LDA+SOC predicts that trigonal WVSe<sub>2</sub>Te<sub>2</sub> [P3m1] has a net moment of 0.12 μB/atom. DFT (r2SCAN) gives tetragonal Rh<sub>2</sub>FeTa [P4/mmm] (with the lattice vectors of TaRuRh<sub>2</sub>) a net moment of 0.64 μB/atom. HISS gives orthorhombic GaAl<sub>2</sub>Ni<sub>3</sub>Fe<sub>3</sub>Ta<sub>3</sub> [Imm2] a net moment of 0.50 μB/atom. When GaMnCo2 (Fm-3m) is measured, the saturation moment per atom is 1.01 μB (L21, spontaneous magnetisation at 4.2 or 5 K). rev-vdW-DF2 gives Heusler GaMnCo<sub>2</sub> a net moment of 1.02 μB/atom. DFT-PBEsol gives Ca2VO3 [Immm] (+0.8% uniaxial strain along [010]) a net moment of 0.00 μB/atom. SCAN gives tetragonal MoCs<sub>2</sub>Br<sub>5</sub> [P4/mmm] (remark: not the ground state) a net moment of 0.38 μB/atom. N12 predicts that tetragonal Zn<sub>2</sub>NiCo<sub>3</sub>Sc<sub>6</sub> [I4mm] has a net moment of 0.05 μB/atom. DFT (r2SCAN) predicts that Co6In2CN [Fm-3m] has a net moment of 0.70 μB/atom. DFT (LDA) gives cubic NiSiP [F-43m] (with the lattice vectors of NiAlP) a net moment of 0.00 μB/atom. DFT-PBEsol gives tetragonal AgNiTi<sub>2</sub> [P4/mmm] (with the lattice vectors of Sc<sub>2</sub>NiAg) a net moment of 0.34 μB/atom. DFT (LDA) gives VCo3Al2 [P4/mmm] (+2.4% uniaxial strain along [001]) a net moment of 0.00 μB/atom. DFT-PBEsol gives orthorhombic Au<sub>3</sub>Nb<sub>3</sub>Ti<sub>3</sub>Mn<sub>2</sub>Zr [Cmm2] a net moment of 0.32 μB/atom. r²SCAN+rVV10 predicts that orthorhombic IrMnYGe<sub>2</sub> [F222] has a net moment of 0.70 μB/atom. HSE12s predicts that W2Co6AlCu3 [I4mm] (remark: doubtful: the cell isn't fully relaxed) has a net moment of 0.97 μB/atom. PBEsol+SOC gives hexagonal CuRu<sub>2</sub> [P-6m2] (with the lattice vectors of Ru<sub>2</sub>Rh) a net moment of 0.09 μB/atom. DFT-PBEsol gives tetragonal Au<sub>4</sub>FeSc [P4/mmm] a net moment of 0.51 μB/atom.